DFT results

Crystal & Space group & System & Method & Remark & Result \\
\hline
Fe$_{2}$Co$_{2}$Al$_{7}$ & C2/m, #12 & - & PBEsol & - & minimum interatomic distance 2.275 angstrom \\
Cd$_{3}$HgSe$_{4}$ & Pmn2$_{1}$, #31 & - & PBEsol & - & atomic volume 28 Å^3/atom \\
TaWSe$_{3}$Te & P$\bar{6}$m2, #187 & - & r2SCAN+rVV10 & - & mean density of states in a window of roughly ±0.4 eV centred on E$_{F}$ 0.388 states/eV per atom \\
Y$_{2}$Sn$_{3}$Sb & I4$_{1}$/amd, #141 & indium at the tin position (12-fold site), 1 out of 12 & MACE-MPA-0 (machine-learned potential) & - & energy of substitution 0.5 eV \\
Sc$_{6}$AlGaO & F$\bar{4}$3m, #216 & - & HSE06 & - & longitudinal wave speed c$_{L}$ in a polycrystal 6.341 km/s; aggregate shear-wave velocity V$_{S}$ 3.624 km/s; elastic-constant Debye temperature T$_{D}$ 450.0 K \\
NbMoCo$_{4}$ & R$\bar{3}$m, #166 & neutral cobalt vacancy (site 1 of 3), 36 atoms/cell & PBEsol & - & mean radial displacement of the defect's first coordination shell (positive outward) -0.043 angstrom; largest atomic shift in the host crystal 0.205 angstrom \\
Sr$_{2}$Cu$_{2}$ZrSe$_{5}$ & C2/m, #12 & neutral copper vacancy, 30 atoms per supercell, pure elements as reference & vdW-DF2 & doubtful: it includes the strain energy of another functional's geometry & E$_{f}$ -0.2 eV \\
BaZnCl$_{4}$ & Pbcn, #60 & (001)-oriented surface, 10.2 Å slab & PBEsol & - & surface energy per unit area 0.2 J m-2 \\
BaFe$_{2}$Se$_{4}$ & I4/m, #87 & (101)-oriented surface, 8.6 Å slab & vdW-DF-cx & not the ground state; doubtful: it includes the strain energy of another functional's geometry & surface energy per unit area 0.9 J m-2 \\
Ni$_{2}$Cu$_{4}$Al$_{9}$ & P$\bar{3}$m1, #164 & - & r²SCAN & - & lattice parameter a 4.088 angstrom; lattice parameter c 14.69 angstrom \\
Co2Pt3Ni & P-3m1 & - & PET-OMat-S (machine-learned potential) & - & formation energy from the elements -0.1 eV per atom \\
InGaAl4P6 & P3m1 & neutral Al vacancy (site 2 of 4), 36-atom cell, from the pure elements & r2SCAN+D4 & doubtful: it includes the strain energy of another functional's geometry & E$_{f}$ 5.5 eV \\
LaZnRhGe$_{2}$ & I$\bar{4}$m2, #119 & neutral rhodium vacancy, 25 atoms per supercell, pure elements as reference & r2SCAN+SOC & doubtful: it includes the strain energy of another functional's geometry & E$_{f}$ 1.2 eV \\
Ta$_{10}$Ge$_{7}$ & P$\bar{3}$1m, #162 & indium at the germanium position (6-fold site), 1 out of 14 & HISS & - & mean density of states in a window of roughly ±0.4 eV centred on E$_{F}$ 0.366 states/eV per atom \\
Na2HgSe2 & I4/mmm & (110) surface, 9.0 Å film & HSE06 & - & theoretical E$_{gap}$ 2.3 eV \\
Ni$_{7}$Sn$_{8}$ & P2/m, #10 & neutral nickel vacancy (site 1 of 5), 30 atoms/cell & HSE06 & - & mean density of states in a window of roughly ±0.4 eV centred on E$_{F}$ 0.302 states/eV per atom \\
LaCrF6 & Fm-3m & (001) surface, 4.2 Å film & r²SCAN & - & surface energy per unit area 0.7 J m-2 \\
InAl$_{4}$AsSb$_{2}$P$_{2}$ & Imm2, #44 & - & r²SCAN & doubtful & effective mass of electrons 0.37 m_0 \\
Hf$_{2}$Sn$_{2}$PtSe$_{10}$ & - & arsenic at the selenium position (site 3 of 10) in a sheet, 5% As-doped & HSE06 & doubtful & net spin magnetic moment per cell 1 μ_B \\
Nb$_{6}$MoCr & I4/mmm, #139 & (100)-oriented surface, 6.8 Å slab & PBEsol & - & surface energy per unit area 2.6 J m-2 \\
orthorhombic WO$_{3}$ & Pbcn, #60 & tellurium at the tungsten position, 1 out of 8 & r²SCAN & doubtful: two programs disagree under PBEsol & energy of substitution 5.7 eV \\
Co$_{2}$Ni$_{2}$Cu & P$\bar{3}$m1, #164 & (10$\bar{1}$0)-oriented surface, 8.5 Å slab & LDA & - & mean density of states in a window of roughly ±0.2 eV centred on E$_{F}$ 1.128 states/eV per atom; spin polarisation near the Fermi level -67.42 %; highest spin moment of any atom 1.910 μ_B \\
SrCa$_{2}$P$_{2}$ & P$\bar{3}$m1, #164 & - & PBEsol & doubtful: it relaxed to a cell whose proportions differ from the given one's by over 8% & compression modulus 44 GPa \\
Fe2Rh6B & Fm-3m & (111) surface, 8.9 Å film & HSE06 & - & magnetic moment 1.2 μ_B/atom \\